First-principles data

| Compound | Space group | Case | Theory | Remark | Result |
|---|---|---|---|---|---|
| monoclinic Ti2Nb4O | C2/m, no. 12 | spin-orbit: if heavy | isotropic Eliashberg theory in r2SCAN | - | isotropic Eliashberg T_c 10.5 K |
| YInSe3 | R3m | - | evGW0 from r2SCAN | - | E_g^dir (evGW₀) 1.97 eV |
| orthorhombic ordered ZnTe0.8S0.2 | Imm2, no. 44 | - | r2SCAN's bands fitted to HSE06's (with spin-orbit coupling) | - | electronic band gap used (HSE06 hybrid functional, spin-orbit effects included) 1.81 eV |
| orthorhombic Li13I17 | Fmm2, no. 42 | - | r2SCAN+D4 | - | volume 30.0 Å3/atom |
| tetragonal LaAgOS | P4/nmm, no. 129 | bands: hse06, direction: fastest, kelvin: 300, field: 100, length: 50 | ensemble Monte Carlo (on r2SCAN's valleys corrected by HSE06) | - | maximum of the electron velocity–field curve 1.33 10⁷ cm/s; field strength at which the electron drift velocity rises to 90% of its maximum 170 kV/cm; electron drift velocity at 100 kV/cm 0.94 10⁷ cm/s; average carrier energy for electrons under a 100 kV/cm applied field 0.072 eV; average electron transit velocity for the first 50 nm traveled in a 100 kV/cm field 0.90 10⁷ cm/s; μ_e along the field (Monte Carlo) 140 cm²/Vs |
| monoclinic CsGa6Sb7 | P21, no. 4 | - | r2SCAN+rVV10 | - | net magnetic moment μ 0.00 μB/atom |
| tetragonal CoAg3 | P4/nmm, no. 129 | - | r2SCAN | the magnetic order is undecided | maximum local magnetic moment 2.12 μ_B; magnetization 0.36 T; absolute DOS spin polarization at E_F 40 %; min(E_non-FM) − E_FM 0.0 meV per magnetic atom |
| orthorhombic BN | Imm2, no. 44 | - | r2SCAN | - | net magnetic moment μ 0.00 μB/atom |
| orthorhombic BaPrAuS3 | Cmcm, no. 63 | - | r2SCAN+rVV10 with independent particles and HSE06's gap, where absorption reaches 1 per μm | by direct transitions alone, 0.34 eV above the indirect gap | threshold energy hν for an absorption coefficient of 1 per micron 2.64 eV |
| PdAs | P63/mmc | - | r2SCAN | - | calculated bandgap energy 0.00 eV |
| Ca7Si16O39 | R3 | - | r2SCAN | - | electronic part of the relative permittivity (ε_el) 2.27; lowest zone-center optical phonon frequency 47 cm-1; highest Γ-point phonon frequency including LO–TO splitting 1266 cm-1 |
| BeNiO2 | P3m1 | temperature: 300, grain: 20 | r2SCAN+U | without scattering by spins | largest eigenvalue of κ_lat (r2SCAN+U, phonon BTE, T = 300 K) 14.12 W/(m K); r2SCAN+U BTE mean phonon thermal conductivity at room temperature neglecting phonon-isotope scattering 13.94 W/(m K); a-axis lattice thermal conductivity κ_lat at room temperature (r2SCAN+U, phonon BTE) 14.12 W/(m K); b-axis lattice thermal conductivity κ_l at room temperature from Boltzmann transport theory at the r²SCAN+U level 14.12 W/(m K); lattice thermal conductivity along the c axis at room temperature (BTE, r2SCAN+U) 12.37 W/(m K) |